crystal, symmetry, system, theory, ΔHf [eV per atom]
Si2GeC3, Cm, ordered Cm structure with 33% unlike-atom pairs, DFT-r2SCAN, -0.12